reaction SiOCl(OH)(g) + e⁻ → SiCl(OH)⁺(g) + O(g) + 2e⁻ by r²SCAN-D4//ωB97X-D3(BJ) (remark: not checked against measurements) → thermochemical threshold energy at 0 K 14.82 eV
process GeFI(g) + e⁻ → GeI(g) + F⁺(g) + 2e⁻ by CCSD(T)//ωB97X-D3(BJ) (remark: not checked against measurements) → thermochemical threshold energy at 0 K 22.59 eV
Br atom elimination from SiFClBr upon gas-phase electron capture to leave the SiFCl⁻ anion by CCSD(T)//ωB97X-D3(BJ) (remark: not checked against measurements) → thermochemical threshold energy at 0 K 1.24 eV
the gas-phase dissociative electron attachment e⁻ + GeO(OH)2 → GeO(OH) + OH⁻ by ωB97M-V//ωB97X-D3(BJ) (remark: not checked against measurements) → thermochemical threshold energy at 0 K 2.10 eV
gas-phase dissociative electron attachment e⁻ + StBu → tBu + S⁻, parent molecule: tert-butanethiyl radical by PBE0-D3(BJ)//ωB97X-D3(BJ) (remark: not checked against measurements) → thermochemical threshold energy at 0 K 0.82 eV
gas-phase dissociative electron attachment e⁻ + 4-FC6H4NH2 → C6H4F (SMILES Fc1cc[c]cc1) + NH2⁻, parent molecule: 4-fluoroaniline by B2GP-PLYP-D3(BJ)//ωB97X-D3(BJ) (remark: not checked against measurements) → thermochemical threshold energy at 0 K 3.76 eV
dissociative electron attachment to gas-phase MoCl3 yielding Cl⁻ and MoCl2 by r²SCAN-D4//ωB97X-D3(BJ) (remark: not checked against measurements) → thermochemical threshold energy at 0 K 0.47 eV
gas-phase dissociative electron attachment e⁻ + AlMe2(SiH3) → AlMe(SiH3)⁻ + CH3 by r²SCAN-D4//ωB97X-D3(BJ) (remark: not checked against measurements) → thermochemical threshold energy at 0 K 1.98 eV
the gas-phase dissociative electron attachment e⁻ + ClF3 → ClF2⁻ + F by r²SCAN-D4//ωB97X-D3(BJ) (remark: not checked against measurements) → thermochemical threshold energy at 0 K -2.47 eV
gas-phase dissociative electron attachment e⁻ + Ga(CH2tBu)Cl2 → Ga(CH2tBu)Cl + Cl⁻ by ωB97M-V//ωB97X-D3(BJ) (remark: not checked against measurements) → thermochemical threshold energy at 0 K 0.78 eV
gas-phase dissociative ionization e⁻ + Si(NMe2)2(OiPr) → Si(NMe2)2⁺ + OiPr + 2 e⁻ by r²SCAN-D4//ωB97X-D3(BJ) (remark: not checked against measurements) → thermochemical threshold energy at 0 K 10.27 eV
gas-phase dissociative ionization e⁻ + SiMe3I → SiMe3⁺ + I + 2 e⁻ by ωB97M-V//ωB97X-D3(BJ) (remark: not checked against measurements) → thermochemical threshold energy at 0 K 9.59 eV
process e⁻ + C3H6 → C2H3 + CH3⁻ (dissociative attachment, gas phase), parent molecule: propene by ωB97M-V//ωB97X-D3(BJ) (remark: not checked against measurements) → thermochemical threshold energy at 0 K 4.28 eV
gas-phase dissociative attachment (e + Mo(SiH3)F5 → SiH3 + MoF5⁻) by ωB97M-V//ωB97X-D3(BJ) (remark: not checked against measurements) → thermochemical threshold energy at 0 K -2.37 eV
gas-phase dissociative electron attachment e⁻ + MoMeF3 → MoMeF2⁻ + F by B2GP-PLYP-D3(BJ)//ωB97X-D3(BJ) (remark: not checked against measurements) → thermochemical threshold energy at 0 K 4.04 eV
gas-phase dissociative electron attachment e⁻ + Ru(EtCp) → Ru⁻ + EtCp by CCSD(T)//ωB97X-D3(BJ) (remark: not checked against measurements; some of this molecule's thresholds have a large triples correction; an atom's spin-orbit lowering may be too small) → thermochemical threshold energy at 0 K 2.40 eV
process e⁻ + CH2FCHF2 → CHF2 + CH2F⁻ (dissociative attachment, gas phase), parent molecule: 1,1,2-trifluoroethane by B2GP-PLYP-D3(BJ)//ωB97X-D3(BJ) (remark: not checked against measurements) → thermochemical threshold energy at 0 K 3.78 eV
the gas-phase dissociative electron attachment e⁻ + MoCp(CO)(NO) → Mo(CO)(NO) + Cp⁻ by r²SCAN-D4//ωB97X-D3(BJ) (remark: not checked against measurements; the double hybrid and the other functionals disagree; a ground state's spin is unsure) → thermochemical threshold energy at 0 K 2.62 eV
process SnH(OH)3(g) + e⁻ → Sn(OH)3(g) + H⁺(g) + 2e⁻ by PBE0-D3(BJ)//ωB97X-D3(BJ) (remark: not checked against measurements) → thermochemical threshold energy at 0 K 16.53 eV
the gas-phase dissociative electron attachment e⁻ + MoCp2(OH) → MoCp2⁻ + OH by PBE0-D3(BJ)//ωB97X-D3(BJ) (remark: not checked against measurements) → thermochemical threshold energy at 0 K 2.53 eV
gas-phase dissociative ionization e⁻ + B(OEt)3 → B(OEt)2 + OEt⁺ (rearranged) + 2 e⁻ by PBE0-D3(BJ)//ωB97X-D3(BJ) (remark: not checked against measurements) → thermochemical threshold energy at 0 K 11.90 eV
the gas-phase dissociative ionization e⁻ + Ru(acac)2 → Ru(acac) + acac⁺ (rearranged) + 2 e⁻, acac: acetylacetonato by B2GP-PLYP-D3(BJ)//ωB97X-D3(BJ) (remark: not checked against measurements; a ground state's spin is unsure) → thermochemical threshold energy at 0 K 13.00 eV
the gas-phase dissociative electron attachment e⁻ + GaCl2(NC4H8) → GaCl2⁻ + NC4H8, ligand: pyrrolidino by r²SCAN-D4//ωB97X-D3(BJ) (remark: not checked against measurements) → thermochemical threshold energy at 0 K -0.12 eV
process SiI3(g) + e⁻ → SiI2(g) + I⁺(g) + 2e⁻ by ωB97M-V//ωB97X-D3(BJ) (remark: not checked against measurements) → thermochemical threshold energy at 0 K 11.71 eV
gas-phase dissociative electron attachment e⁻ + RhCp(CO)(PF3) → RhCp(CO)⁻ + PF3 by PBE0-D3(BJ)//ωB97X-D3(BJ) (remark: not checked against measurements) → thermochemical threshold energy at 0 K 0.94 eV
gas-phase dissociative electron attachment e⁻ + NHSiMe3 → (CH3)2SiNH + CH3⁻, parent molecule: trimethylsilylaminyl radical by PBE0-D3(BJ)//ωB97X-D3(BJ) (remark: not checked against measurements) → thermochemical threshold energy at 0 K 1.95 eV
reaction TaH2Cl3(g) + e⁻ → TaHCl3⁺(g) + H(g) + 2e⁻ by PBE0-D3(BJ)//ωB97X-D3(BJ) (remark: not checked against measurements) → thermochemical threshold energy at 0 K 9.84 eV
electron-impact fragmentation of RhH(PF3)4 gas into the cation Rh(PF3)4⁺ and the atomic anion H⁻ by PBE0-D3(BJ)//ωB97X-D3(BJ) (remark: not checked against measurements) → thermochemical threshold energy at 0 K 9.40 eV
electron-impact fragmentation of SiF3(SH) gas into the cation SiF2(SH)⁺ and the atomic anion F⁻ by B2GP-PLYP-D3(BJ)//ωB97X-D3(BJ) (remark: not checked against measurements) → thermochemical threshold energy at 0 K 11.32 eV
gas-phase ion-pair formation e⁻ + SH(NMe2) → S(NMe2)⁺ + H⁻ + e⁻ by ωB97M-V//ωB97X-D3(BJ) (remark: not checked against measurements) → thermochemical threshold energy at 0 K 9.86 eV
gas-phase dissociative ionization e⁻ + SiF3(OMe) → SiF3⁺ + OCH3 + 2 e⁻ by PBE0-D3(BJ)//ωB97X-D3(BJ) (remark: not checked against measurements) → thermochemical threshold energy at 0 K 14.32 eV
the gas-phase dissociative electron attachment e⁻ + TeHEt → TeH + C2H5⁻ by PBE0-D3(BJ)//ωB97X-D3(BJ) (remark: not checked against measurements) → thermochemical threshold energy at 0 K 2.49 eV